DFT results

Crystal; Space group; Theory; Effective mass of holes in the c direction [mₑ]
C14H20CoSi2; P21; r²SCAN+rVV10; 49